[PET-OMAD-S (machine-learned potential)] zinc sulfide in P6_3/mmc, #194: ΔE relative to the ZB phase = 293.5 meV/atom
[DFT (PBE)] rock-salt silicon carbide (remark: doubtful: it includes the strain energy of another functional's geometry): ΔE relative to the ZB phase = 746.1 meV/atom
[MACE-MPA-0 (machine-learned potential)] zinc selenide in P6_3/mmc, #194: ΔE relative to the ZB phase = 318.1 meV/atom
[DFT (PBE)] wurtzite boron phosphide: ΔE relative to the ZB phase = 11.28 meV/atom